Simulation summary

Compound	Symmetry	System	Theory	Remark	Result
Au5AgSb	P4/mmm, tetragonal	-3% biaxial strain in the (100) plane	r2SCAN	-	density of electronic states g(E) within roughly 0.2 eV on either side of the Fermi level 0.359 states/eV per atom; elastic strain energy 8.653 meV per atom; mean in-plane stress (negative in compression) -2.646 GPa
Ca2B2SiO7	P-421m, tetragonal	+2% uniaxial strain along [100]	LDA	-	conduction-band effective mass 0.57 m₀
C6H2F4O2	P21/c, monoclinic	at 2 GPa	HSE06+D3	-	calculated smallest valence-to-conduction band gap at the same k-point 4.363 eV
MnCuSn	Pnma	-	PBEsol	-	Hill-averaged Poisson ratio 0.343; isotropic aggregate VP 4.246 km/s; aggregate shear-wave velocity VS 2.078 km/s; θD from the mean sound velocity 279.0 K
IrCoCu2Al6	P3m1, trigonal	+2.25% shear strain between [0001] and [1-100]	mBEEF	-	density of electronic states g(E) within roughly 0.2 eV on either side of the Fermi level 0.251 states/eV per atom
K3Na2AuO2Te	P-4m2	+1% biaxial strain in the (001) plane	PBEsol	-	conduction-band effective mass 1.10 m₀
RuCoPbO6	P312	-1.5% uniaxial strain along [0001]	r2SCAN	-	magnetic moment per atom 0.14 μ_B/atom
KGaPbS4	I-4	-	vdW-DF-cx	-	directionally averaged hole effective mass (harmonic mean) 1.325 m₀
W2Co3Ni3	R32, rhombohedral	-	MACE-MPA-0 (machine-learned potential)	-	bulk elastic modulus 273 GPa
Ti5Mn4Cu	P4/mmm, tetragonal	-	r2SCAN	-	lattice parameter a 2.988 Å; length of lattice vector c 14.92 Å; ρ_calc 6.516 g/cm³; mean nearest-neighbour (NN) spacing 2.547 Å
niobium(IV) fluoride	I4/mmm, tetragonal	+3% biaxial strain in the (001) plane	PBEsol+DMFT	-	long-time d-shell moment in the paramagnet (maximum over sites) 0.960 Bohr magnetons; max. d-shell μ_inst 1.358 Bohr magnetons
BaAl4Se7	C2/c, monoclinic	-	HSE12s	-	calculated E_gap 2.76 eV
ZrPdAuTl	F-43m, cubic	-	r2SCAN	-	calculated E_gap 0.00 eV
Ca2PbBiO6	R3	-0.5% biaxial strain in the (10-10) plane	PBEsol	-	density of electronic states g(E) within roughly 0.2 eV on either side of the Fermi level 0.217 states/eV per atom; elastic strain energy 0.486 meV per atom; mean in-plane stress (negative in compression) -0.842 GPa
C16H12S2	P21, monoclinic	-	r2SCAN+D3(BJ)	doubtful: the cell isn't fully relaxed	conduction-band effective mass 5.60 m₀
C4H5N3O2	P1, triclinic	at 6 GPa	HSE06+D3(BJ)	-	lowest Γ-point phonon frequency excluding acoustic modes (imaginary reported as negative) 119.3 cm^-1